DFT results

Compound; System; Functional; Remark; Mean length of the stretching bonds [Å]
a-SiO₂ (4.1 OH/nm²); "band of the Si-O stretch of O bonded to Hf and Si (the higher in wavenumber of 2 such; one mode per cell) at the reacting site after the step (O)2Hf(NEtMe)2* + H2O → (O)2Hf(NEtMe)(OH)* + HNEtMe (earlier: Hf(NEtMe)4 binds at O-H and loses NEtMe as HNEtMe, then the grafted group loses NEtMe as HNEtMe to another O-H), 1.5 nm² cell"; rev-vdW-DF2; "one small patch, and a learned potential made the glass; the product may have lower forms"; 1.616